crystal; space group; functional; result
Ag2MgInTe4; I-4; r2SCAN+rVV10; "average Bader volume of Ag 25.0 Å³; average Bader volume of Mg 7.7 Å³; average Bader volume of In 24.6 Å³; average Bader volume of Te 44.8 Å³"
orthorhombic Ru2ScY2; Immm; r2SCAN; "4d-projected local density of states at the Fermi level per eV per yttrium atom 0.48; 3d-projected local density of states at the Fermi level per eV per scandium atom 0.39; 4d-projected local density of states at the Fermi level per eV per ruthenium atom 0.69"
monoclinic La4Mg3Rh2; P2/m; r2SCAN; "average QTAIM charge of La 1.01 e; average QTAIM charge of Mg 0.01 e; average QTAIM charge of Rh -2.04 e"
orthorhombic B4Cr2Ti; Immm; r2SCAN; "logarithmic derivative of the magnetic moment with respect to volume 6.90; modulus of hydrostatic compression 196 GPa"
monoclinic NaPS4Sr; P2_1/m; r2SCAN+rVV10; V/N 24 Å³/atom
bodieite (Bi2O10STe2); -; r2SCAN; "elastic constant C11 73.2 GPa; elastic constant C12 21.9 GPa; elastic constant C13 34.5 GPa; elastic constant C22 54.4 GPa; elastic constant C23 14.6 GPa; elastic constant C33 111 GPa"
orthorhombic CePd2Sn3; Pbcm; r2SCAN; "5d-projected local density of states at the Fermi level per eV per cerium atom 0.50; 4f-projected local density of states at the Fermi level per eV per cerium atom 0.35; 4d-projected local density of states at the Fermi level per eV per palladium atom 0.17; 5s-projected local density of states at the Fermi level per eV per tin atom 0.050; 5p-projected local density of states at the Fermi level per eV per tin atom 0.33"
monoclinic Br4GaTl; P2_1/c; r2SCAN+rVV10 shifted to the HSE06 gap; "n_∞ 1.96; ion-clamped dielectric constant 3.82; 589 nm refractive index 2.01; Δn (long-wavelength limit) 0.025; 589 nm birefringence 0.028; Abbe no. 25"
tetragonal BaCuPdSn2; P4/nmm; r2SCAN; "average QTAIM charge of Ba 1.26 e; average QTAIM charge of Pd -0.90 e; average QTAIM charge of Cu -0.31 e; average QTAIM charge of Sn -0.03 e"
SrCaZn2Si2; P-3m1; r2SCAN; "average QTAIM charge of Sr 1.39 e; average QTAIM charge of Ca 1.42 e; average QTAIM charge of Zn -0.22 e; average QTAIM charge of Si -1.18 e"
Y4Cu2AgAl; R-3m; r2SCAN; "occupation n_3p per Al atom 2.5; band center ε_3p − E_F of occupied Al states -1.91 eV"
CuAsO2; P-1; r2SCAN+rVV10; "occupation n_3d per Cu atom 9.6; mean energy of the filled copper 3d states measured from the valence band edge -1.77 eV; occupation n_4s per As atom 1.4; mean energy of the filled arsenic 4s states measured from the valence band edge -9.09 eV; occupation n_4p per As atom 1.7; mean energy of the filled arsenic 4p states measured from the valence band edge -5.73 eV"